Simulation summary

Measurements on W (Im-3m) find a mean surface energy of 2.9 J/m² (crystal-vapour). Calculations on the (320) surface plane of tungsten (W) in Im3̄m (unreconstructed, vicinal to (110)) with r2SCAN+rVV10 on rescaled PBEsol geometries (remark: not checked against measurements) yield a surface energy of 4.2 J m-2.
With one-shot HSE06 on r2SCAN+rVV10 orbitals and geometries, we obtain for a free-standing (001) film of 2 cation layers cut from monoclinic (P21/c) ZrO2 (bare) (remark: not checked against measurements; it may have no barrier to the lower form; only metastable) a surface energy (mean of both faces) of 1.7 J m-2 and a ΔE vs. bulk monoclinic (P21/c) of 1422.1 meV per cation.